DFT results

## Pd3In, (100) film, about 8 Å thick ({110} on the underlying tetragonal axes), with Mg for the outermost In
DFT (PBE) results
density of electronic states g(E) within roughly 0.2 eV on either side of the Fermi level: 0.649 states/eV per atom

## ordered Hf0.5Ti0.5O2, thin (100)-oriented layer, about 12 Å thick (on the ordered crystal's own axes), with Se for the outermost O
DFT (PBEsol) results
avg. NN distance rNN: 1.954 Å
separation of the outermost nuclei along the surface normal: 12.01 Å
distance from a substituted site to the nearest host atom in the film: 2.489 Å

## WSiGe (space group Pmmn), (010) surface, 16.1 Å film
revPBE results
electron work function: 4.32 eV

## CdZn2SeTe2 (space group P3m1), (11-20) surface, 6.4 Å film
hybrid DFT (HSE06) results
computed minimum direct band gap: 2.601 eV